Compound; System; Theory; Remark; Result
protonolysis reaction Al(OH)Cl2(g) + H2O(g) → Al(OH)2Cl(g) + HCl(g); -; PBE0-D3(BJ)//ωB97X-D3(BJ); -; enthalpy change from reactants to products at 298 K 22.0 kJ mol⁻¹
the gas-phase abstraction Al(CH3CH(CH3)O)(CH3)2 + Cl → Al(CH3C(CH3)O)(CH3)2 + HCl; -; CCSD(T)//ωB97X-D3(BJ); -; enthalpy change from reactants to products at 298 K -37.0 kJ mol⁻¹
InH2Cl + AlH3 → InH3 + AlH2Cl (gas-phase ligand exchange); -; PBE0-D3(BJ)//ωB97X-D3(BJ); not checked against measurements; enthalpy change from reactants to products at 298 K -37.9 kJ mol⁻¹
protonolysis reaction Ru(CH3O)F4(g) + CH3OH(g) → Ru(CH3O)2F3(g) + HF(g); -; CCSD(T)//ωB97X-D3(BJ); "the same calculation in ωB97M-V missed its lab check on transition metals' reaction enthalpies; a ground state's spin is unsure"; enthalpy change from reactants to products at 298 K -34.9 kJ mol⁻¹
gas-phase oxidative addition of CH3OH to MoI4 to form MoH(CH3O)I4; -; r2SCAN-D4//ωB97X-D3(BJ); the same calculation in ωB97M-V missed its lab check on transition metals' reaction enthalpies; enthalpy change from reactants to products at 298 K 56.6 kJ mol⁻¹
gas-phase oxidative addition of SiH4 to Ir(CH2CHCH2)(CO)2 to form IrH(CH2CHCH2)(SiH3)(CO)2; -; PW6B95-D3(BJ)//ωB97X-D3(BJ); the same calculation in ωB97M-V missed its lab check on transition metals' reaction enthalpies; enthalpy change from reactants to products at 298 K -61.1 kJ mol⁻¹
gas-phase oxidative addition CuCp + SiH2Cl2 → Cu(SiH2Cl)CpCl; -; ωB97M-V//ωB97X-D3(BJ); "this method missed its lab check on transition metals' reaction enthalpies; a species has a lower, rearranged form; the bond is only partly broken in the product"; "enthalpy change from reactants to products at 298 K -29.9 kJ mol⁻¹; ΔrG(100 °C, 1 bar) 28.5 kJ mol⁻¹; ΔrG(200 °C, 1 bar) 45.3 kJ mol⁻¹; ΔrG(300 °C, 1 bar) 62.0 kJ mol⁻¹; ΔrG(400 °C, 1 bar) 78.7 kJ mol⁻¹"
protonolysis reaction GaF3(g) + HBr(g) → GaBrF2(g) + HF(g); -; PBE0-D3(BJ)//ωB97X-D3(BJ); -; enthalpy change from reactants to products at 298 K -50.1 kJ mol⁻¹
protonolysis reaction SnClI3(g) + HI(g) → SnI4(g) + HCl(g); -; ωB97M-V//ωB97X-D3(BJ); -; "enthalpy change from reactants to products at 298 K -19.8 kJ mol⁻¹; ΔrG(100 °C, 1 bar) -12.8 kJ mol⁻¹; ΔrG(200 °C, 1 bar) -10.5 kJ mol⁻¹; ΔrG(300 °C, 1 bar) -8.3 kJ mol⁻¹; ΔrG(400 °C, 1 bar) -6.0 kJ mol⁻¹"
gas-phase reaction Ru(C2H5)Cp(CO)2 + Si(NH2)(OSiH3)3 → Ru(NHSi(OSiH3)3)Cp(CO)2 + C2H6; "second reactant: a molecular model of an amino group on oxide; surface modeled: silicon oxynitride"; PBE0-D3(BJ)//ωB97X-D3(BJ); not checked against measurements; enthalpy change from reactants to products at 298 K -4.2 kJ mol⁻¹
SiH2I2 + Al(CH3)2Cl → SiHClI2 + AlH(CH3)2 (gas-phase ligand exchange); -; CCSD(T)//ωB97X-D3(BJ); not checked against measurements; enthalpy change from reactants to products at 298 K 86.3 kJ mol⁻¹
gas-phase oxidative addition Rh(EtCp)(CO) + SiH2Cl2 → Rh(SiH2Cl)(EtCp)Cl(CO); -; PW6B95-D3(BJ)//ωB97X-D3(BJ); the same calculation in ωB97M-V missed its lab check on transition metals' reaction enthalpies; enthalpy change from reactants to products at 298 K -149.8 kJ mol⁻¹
gas-phase ligand exchange Ru(EtCp)(dmpd) + AlCl3 → Ru(EtCp)Cl + Al(dmpd)Cl2; dmpd: 2,4-dimethylpentadienyl; PW6B95-D3(BJ)//ωB97X-D3(BJ); not checked against measurements; enthalpy change from reactants to products at 298 K 159.2 kJ mol⁻¹
protonolysis reaction SiCl2(OH)2(g) + H2O(g) → SiCl(OH)3(g) + HCl(g); -; PBE0-D3(BJ)//ωB97X-D3(BJ); -; enthalpy change from reactants to products at 298 K -14.8 kJ mol⁻¹
Mo(N(CH3)2)4(g) + N2H4(g) → Mo(N(CH3)2)3(NH2NH)(g) + HN(CH3)2(g); -; PW6B95-D3(BJ)//ωB97X-D3(BJ); the same calculation in ωB97M-V missed its lab check on transition metals' reaction enthalpies; enthalpy change from reactants to products at 298 K -2.3 kJ mol⁻¹
gas-phase silylation reaction IrCl3 + SiHCl3 → Ir(SiCl3)Cl2 + HCl; -; PW6B95-D3(BJ)//ωB97X-D3(BJ); "not checked against measurements; strong spin-orbit coupling is left out"; enthalpy change from reactants to products at 298 K -84.4 kJ mol⁻¹